Simulation summary

r²SCAN+rVV10 predicts that a single gallium atom on the ruthenium (0001) surface covered by a full monolayer of hydrogen at fcc hollow sites has a distance to the nearest H atom (at its lowest site) of 2.16 Å, a height above the clean surface's outermost atom (at its lowest site) of 1.43 Å, a Bader charge (at its lowest site) of 0.46 e and a magnitude of its Hirshfeld spin moment (at its lowest site) of 0.00 μB.